| compound | symmetry | system | method | remark | result |
|---|---|---|---|---|---|
| tetragonal VB | I4$_{1}$/amd | (110)-oriented surface, 4.2-Å-thick slab | MACE-MPA-0 (machine-learned potential) | - | surface energy 3.40 J m⁻² |
| monoclinic Ti$_{3}$HfGe$_{2}$Si$_{6}$ | C2 | As$_{\mathrm{Ge}}$ center (10-fold site), 1/6 substitution | r2SCAN+SOC | doubtful: it includes the strain energy of another functional's geometry | substitutional energy -0.41 eV |
| monoclinic Sn$_{5}$BaTe$_{6}$ | C2/m | - | DFT (PBEsol) | - | lowest optical-branch frequency at the BZ center (negative for an imaginary mode) 22.44 cm⁻¹ |
| C54 TiSi$_{2}$ | Fddd | (110)-oriented surface, 6.2-Å-thick slab | DFT (PBEsol) | - | surface energy 2.40 J m⁻² |
| tetragonal PbB$_{2}$Se$_{4}$ | I422 | (100)-oriented surface, 11.1-Å-thick slab | DFT (PBEsol) | - | EA 3.90 eV |
| trigonal Zn$_{2}$HgSe$_{2}$Te | P3m1 | (11-20)-oriented surface, 8.4-Å-thick slab | HISS | doubtful: it includes the strain energy of another functional's geometry | surface energy 0.25 J m⁻² |
| Ni5Si | Cmmm | neutral Ni vacancy (site 2 of 3), 36-atom cell | HSEsol | - | maximum site-projected spin moment 0.801 Bohr magnetons |
| triclinic Zn$_{10}$Cu$_{2}$Mg | P-1 | Mg$_{\mathrm{Cu}}^{×}$ center, 26-atom simulation cell | HSE06 hybrid DFT | - | electronic density of states near the Fermi level (within about 0.4 eV) 0.273 states/eV per atom |
| CaTl2O4 | Cmcm | Ge substituting for Tl, 1 in 12 | BEEF-vdW | - | calculated widest gap in the density of states around E$_{F}$ 0.282 eV; calculated energy gap between occupied and unoccupied states 0.000 eV |
| tetragonal BiSrCs | P4/nmm | (101)-oriented surface, 9.6-Å-thick slab | WC | doubtful: it includes the strain energy of another functional's geometry | surface energy 0.30 J m⁻² |
| orthorhombic Ni$_{5}$Mo | Cmmm | - | r2SCAN meta-GGA | - | a 3.567 Å; lattice parameter b 10.54 Å; unit-cell parameter c 3.576 Å |
| tetragonal Ni$_{3}$IrZr$_{2}$Si$_{4}$ | P-4m2 | H$_{\mathrm{i}}^{×}$ center, 40-atom supercell, referenced to the pure elements | DFT (PBEsol) | - | defect formation energy 0.55 eV |
| ZnSr$_{2}$Ba | - | (110) film, thickness: approx. 8 Å, indexing: ordered cell, substitution: Ca for outermost Ba | optB88-vdW | - | workfunction 1.45 eV |
| monoclinic LaB$_{3}$O$_{6}$ | C2/c | Al$_{\mathrm{B}}$ center (3-fold site), 1/12 substitution | HSE06 hybrid DFT | - | calculated widest gap in the density of states around E$_{F}$ 7.253 eV; calculated energy gap between occupied and unoccupied states 7.253 eV |
| B2 VRu | Pm-3m | Sb substituting for Ru, 1 in 16 | SOGGA11 | - | electronic density of states near the Fermi level (within about 0.4 eV) 1.420 states/eV per atom |
| tetragonal InPd$_{14}$Mg | P4/mmm | V$_{\mathrm{Pd}}^{×}$ center (site 2 of 5), 32-atom supercell, referenced to the pure elements | GAM | doubtful: it includes the strain energy of another functional's geometry | defect formation energy 1.17 eV |